First-principles data

MgSn4Se5 (R-3m) (-1% biaxial strain in the (0001) plane) was studied in PET-OMat-S (machine-learned potential), where its lowest optical phonon at the zone centre (negative if imaginary) equals 32.73 cm⁻¹.